Q: What does rev-vdW-DF2 on r²SCAN+rVV10 geometries give for an Ru adatom on free-standing bicrystalline graphene with a pentagon-heptagon tilt boundary, θ = 21.8° (remark: not checked against measurements)?
A: The through-sheet diffusion barrier from the deepest site is 4.25 eV.

Task: estimate the r²SCAN on r²SCAN+rVV10 geometries result for a freestanding ZrO₂ membrane with (100) faces and 6 cation layers, derived from the polar oIII polymorph (Pca2_1) (c-polar, clean 1×2 slab cell, 1 Ce substituting Zr per 51 Å² cell, dopants in the top cation layer) (remark: not checked against measurements).
Answer: dopant solution energy per Ce atom, fluorite CeO₂ consumed and monoclinic ZrO₂ released -0.129 eV per Ce and vacuum-level step change ΔΔE_vac (doped minus undoped, dopant side minus opposite side) -0.20 eV